MoOBr3 adsorbate on the silicon-terminated (112) face of tetragonal-phase MoSi2 by rev-vdW-DF2 (remark: some starts fell apart, so it may be short-lived) => minimum adsorbate–surface Mo–Si distance 2.50 Å, shortest bond from adsorbate Mo to surface Mo 3.20 Å, minimum adsorbate–surface Br–Si distance 2.38 Å, minimum adsorbate–surface O–Si distance 1.73 Å, minimum adsorbate–surface O–Mo distance 2.42 Å, max. Mo-Br bond length (adsorbate) 2.90 Å